1. Zn4S3Se in Cm: GGA-PBE min. internuclear distance 2.345 Å
2. β-gallium oxide in C2/m: LDA min. internuclear distance 1.824 Å
3. FeCo4 intermetallic in C2/m: GGA-PBEsol min. internuclear distance 2.430 Å
4. indium aluminum oxide (InAlO3) in C2/m: GGA-PBEsol min. internuclear distance 1.764 Å
5. Ge2BiSbTe5 in Cm: GGA-PBEsol min. internuclear distance 2.735 Å
6. Sn2Ge4Se3Te3 in Cm: GGA-PBEsol min. internuclear distance 2.650 Å
7. Pb6S3Se2Te in C2/m: GGA-PBEsol min. internuclear distance 2.918 Å
8. scandium indium gallium nitride (ScInGaN3) in P21/m: GGA-PBE min. internuclear distance 2.180 Å
9. yttrium niobate in P21: GGA-PBEsol min. internuclear distance 1.923 Å
10. barium lanthanum niobium oxide (Ba2LaNbO6) in C2/m: GGA-PBEsol min. internuclear distance 2.001 Å
11. V2W3 intermetallic in C2/m: GGA-PBEsol min. internuclear distance 2.597 Å
12. W2Mo5 in C2/m: GGA-PBE min. internuclear distance 2.740 Å
13. Li3Ga2AlO6 in C2/m: GGA-PBEsol min. internuclear distance 1.928 Å
14. CuAl3 in C2/m: GGA-PBEsol min. internuclear distance 2.646 Å
15. iridium zinc aluminum boride (Ir4ZnAlB4) in C2/m: GGA-PBEsol min. internuclear distance 2.127 Å
16. Cd2P3I in C2/c: r²SCAN min. internuclear distance 2.187 Å
17. zinc metastannate in C2/m: GGA-PBE min. internuclear distance 1.935 Å
18. barium lanthanum tantalum oxide (Ba2LaTaO6) in C2/m: GGA-PBEsol min. internuclear distance 1.996 Å
19. ordered Al0.75In0.25N in Cm: r²SCAN min. internuclear distance 1.853 Å
20. ordered Ge0.5Si0.5O2 in P21: GGA-PBEsol min. internuclear distance 1.630 Å
21. wolframite-type ScNbO4 in P2/c: GGA-PBEsol min. internuclear distance 1.880 Å
22. IrCo2 intermetallic in C2/c: GGA-PBE min. internuclear distance 2.562 Å
23. molybdenum cobalt sulfide (Mo2CoS4) in C2/m: GGA-PBE min. internuclear distance 2.309 Å
24. ordered Ta0.5Nb0.5P in Cm: GGA-PBE min. internuclear distance 2.535 Å